First-principles data

Formula	Symmetry	Case	Method	net magnetic moment μ [μB/atom]
Ba2FeNbO6 (barium iron niobate)	P4/mmm	under an applied pressure of 7.5 GPa	HSE03	0.50